DFT results

the gas-phase reaction Cu(acac)(py) → Cu(acac) + pyridine, acac: acetylacetonato, py: pyridine
functional: ωB97M(2)//PBE0-D3(BJ)
remark: this method missed its lab check
bond dissociation enthalpy at 298 K: 142.3 kJ/mol

gas-phase reaction Zr(NEtMe)4 → Zr(NEtMe)3 + NEtMe
functional: PBE0-D3(BJ)
remark: not checked against measurements
bond dissociation enthalpy at 298 K: 355.8 kJ/mol
reaction entropy at 298 K and 1 bar: 206 J/(mol K)

gas-phase reaction AlMe2(GeH3) → AlMe2 + GeH3
functional: ωB97M-V//PBE0-D3(BJ)
remark: not checked against measurements
bond dissociation enthalpy at 298 K: 292.3 kJ/mol
Gibbs energy of reaction at 298 K and 1 bar: 254 kJ/mol
Gibbs energy of reaction at 500 K and 1 bar: 226 kJ/mol
Gibbs energy of reaction at 700 K and 1 bar: 199 kJ/mol

the gas-phase reaction Ru(mmp)3 → Ru(mmp)2 + mmp, mmp: 1-methoxy-2-methyl-2-propoxo
functional: r2SCAN-D4//PBE0-D3(BJ)
remark: not checked against measurements
bond dissociation enthalpy at 298 K: 287.7 kJ/mol

the gas-phase reaction Ag(hfac)(PMe3) → Ag(hfac) + PMe3, hfac: hexafluoroacetylacetonato
functional: ωB97M(2)//PBE0-D3(BJ)
remark: not checked against measurements
bond dissociation enthalpy at 298 K: 171.4 kJ/mol

the gas-phase reaction Mo(PF3)3 → Mo(PF3)2 + PF3
functional: CCSD(T)//PBE0-D3(BJ)
remark: a ground state's spin is unsure
bond dissociation enthalpy at 298 K: 264.9 kJ/mol

gas-phase reaction B(nPr)3 → B(nPr)2 + nPr
functional: ωB97M-V//PBE0-D3(BJ)
remark: not checked against measurements
bond dissociation enthalpy at 298 K: 421.6 kJ/mol
Gibbs energy of reaction at 298 K and 1 bar: 361 kJ/mol
Gibbs energy of reaction at 500 K and 1 bar: 318 kJ/mol
Gibbs energy of reaction at 700 K and 1 bar: 276 kJ/mol

gas-phase reaction Sc(MeCp)3 → Sc(MeCp)2 + MeCp
functional: PBE0-D3(BJ)
remark: not checked against measurements
bond dissociation enthalpy at 298 K: 281.4 kJ/mol
reaction entropy at 298 K and 1 bar: 220 J/(mol K)

gas-phase reaction TiCp2(NEtMe)2 → TiCp2(NEtMe) + NEtMe
functional: PBE0-D3(BJ)
remark: not checked against measurements
bond dissociation enthalpy at 298 K: 166.1 kJ/mol
reaction entropy at 298 K and 1 bar: 230 J/(mol K)

gas-phase reaction Cu(dmp) → Cu + dmp, dmp: 3-dimethylaminopropyl
functional: ωB97M-V//PBE0-D3(BJ)
remark: not checked against measurements
bond dissociation enthalpy at 298 K: 247.4 kJ/mol
Gibbs energy of reaction at 298 K and 1 bar: 204 kJ/mol
Gibbs energy of reaction at 500 K and 1 bar: 174 kJ/mol
Gibbs energy of reaction at 700 K and 1 bar: 144 kJ/mol

gas-phase reaction Si(allyl)Me3 → SiMe3 + allyl
functional: PBE0-D3(BJ)
remark: not checked against measurements
bond dissociation enthalpy at 298 K: 301.3 kJ/mol
reaction entropy at 298 K and 1 bar: 167 J/(mol K)

gas-phase reaction ScCp2(OiPr) → ScCp2 + OiPr
functional: r2SCAN-D4//PBE0-D3(BJ)
remark: not checked against measurements
bond dissociation enthalpy at 298 K: 433.6 kJ/mol

the gas-phase reaction Fe(hfac)3 → Fe(hfac)2 + hfac, hfac: hexafluoroacetylacetonato
functional: ωB97M(2)//PBE0-D3(BJ)
remark: not checked against measurements; a ground state's spin is unsure
bond dissociation enthalpy at 298 K: 221.0 kJ/mol

gas-phase reaction MoCl5(OMe2) → MoCl5 + Me2O
functional: ωB97M(2)//PBE0-D3(BJ)
remark: this method missed its lab check
bond dissociation enthalpy at 298 K: 68.9 kJ/mol

gas-phase reaction MoOF3 → MoOF2 + F
functional: CCSD(T)//PBE0-D3(BJ)
bond dissociation enthalpy at 298 K: 440.4 kJ/mol

gas-phase reaction Nb(CF3)Cl4 → NbCl4 + CF3
functional: r2SCAN-D4//PBE0-D3(BJ)
remark: not checked against measurements
bond dissociation enthalpy at 298 K: 146.7 kJ/mol

gas-phase reaction GeBr → Ge + Br
functional: PBE0-D3(BJ)
bond dissociation enthalpy at 298 K: 339.2 kJ/mol
reaction entropy at 298 K and 1 bar: 86 J/(mol K)

the gas-phase reaction Co(CO)2(NO)(py) → Co(CO)2(NO) + pyridine, py: pyridine
functional: ωB97M-V//PBE0-D3(BJ)
remark: this method missed its lab check; spin-contaminated
bond dissociation enthalpy at 298 K: 103.1 kJ/mol
Gibbs energy of reaction at 298 K and 1 bar: 52 kJ/mol
Gibbs energy of reaction at 500 K and 1 bar: 15 kJ/mol
Gibbs energy of reaction at 700 K and 1 bar: -21 kJ/mol

gas-phase reaction Hf(NMe2)(OH)3 → Hf(NMe2)(OH)2 + OH
functional: ωB97M(2)//PBE0-D3(BJ)
remark: not checked against measurements
bond dissociation enthalpy at 298 K: 536.4 kJ/mol

gas-phase reaction Hf(vinyl)(NMe2)3 → Hf(NMe2)3 + vinyl
functional: PBE0-D3(BJ)
remark: not checked against measurements
bond dissociation enthalpy at 298 K: 359.5 kJ/mol
reaction entropy at 298 K and 1 bar: 169 J/(mol K)

gas-phase reaction AuMe(vtms) → AuMe + SiMe3(vinyl), vtms: vinyltrimethylsilane
functional: PBE0-D3(BJ)
remark: this method missed its lab check
bond dissociation enthalpy at 298 K: 130.2 kJ/mol
reaction entropy at 298 K and 1 bar: 152 J/(mol K)

gas-phase reaction Fe(vtms)(CO)4 → Fe(vtms)(CO)3 + CO, vtms: vinyltrimethylsilane
functional: r2SCAN-D4//PBE0-D3(BJ)
remark: this method missed its lab check; a ground state's spin is unsure
bond dissociation enthalpy at 298 K: 148.1 kJ/mol

gas-phase reaction ZnCl(OtBu) → ZnCl + OtBu
functional: PBE0-D3(BJ)
remark: not checked against measurements
bond dissociation enthalpy at 298 K: 333.5 kJ/mol
reaction entropy at 298 K and 1 bar: 162 J/(mol K)

gas-phase reaction SeFCl → SeCl + F
functional: ωB97M-V//PBE0-D3(BJ)
bond dissociation enthalpy at 298 K: 327.3 kJ/mol
Gibbs energy of reaction at 298 K and 1 bar: 293 kJ/mol
Gibbs energy of reaction at 500 K and 1 bar: 269 kJ/mol
Gibbs energy of reaction at 700 K and 1 bar: 245 kJ/mol

gas-phase reaction GeCl3(OiPr) → GeCl2(OiPr) + Cl
functional: PBE0-D3(BJ)
bond dissociation enthalpy at 298 K: 371.2 kJ/mol
reaction entropy at 298 K and 1 bar: 147 J/(mol K)

gas-phase reaction TaCl4(NEtMe) → TaCl4 + NEtMe
functional: r2SCAN-D4//PBE0-D3(BJ)
remark: not checked against measurements
bond dissociation enthalpy at 298 K: 295.0 kJ/mol

gas-phase reaction Ca(acac)2 → Ca(acac) + acac, acac: acetylacetonato
functional: ωB97M-V//PBE0-D3(BJ)
remark: not checked against measurements
bond dissociation enthalpy at 298 K: 520.2 kJ/mol
Gibbs energy of reaction at 298 K and 1 bar: 460 kJ/mol
Gibbs energy of reaction at 500 K and 1 bar: 416 kJ/mol
Gibbs energy of reaction at 700 K and 1 bar: 373 kJ/mol

gas-phase reaction B(NHMe)3 → B(NHMe)2 + NHMe
functional: PBE0-D3(BJ)
remark: not checked against measurements
bond dissociation enthalpy at 298 K: 474.1 kJ/mol
reaction entropy at 298 K and 1 bar: 193 J/(mol K)

gas-phase reaction ZrCl3(OMe) → ZrCl3 + OMe
functional: ωB97M(2)//PBE0-D3(BJ)
remark: not checked against measurements
bond dissociation enthalpy at 298 K: 487.5 kJ/mol

gas-phase reaction MoO2(Me-amd)2 → MoO(Me-amd)2 + O, Me-amd: N,N'-dimethylacetamidinato
functional: ωB97M(2)//PBE0-D3(BJ)
remark: not checked against measurements
bond dissociation enthalpy at 298 K: 505.7 kJ/mol

gas-phase reaction AsEt → As + Et
functional: ωB97M-V//PBE0-D3(BJ)
bond dissociation enthalpy at 298 K: 221.8 kJ/mol
Gibbs energy of reaction at 298 K and 1 bar: 183 kJ/mol
Gibbs energy of reaction at 500 K and 1 bar: 156 kJ/mol
Gibbs energy of reaction at 700 K and 1 bar: 129 kJ/mol

the gas-phase reaction BCl(OiPr)2 → B(OiPr)2 + Cl
functional: PBE0-D3(BJ)
remark: not checked against measurements
bond dissociation enthalpy at 298 K: 505.9 kJ/mol
reaction entropy at 298 K and 1 bar: 143 J/(mol K)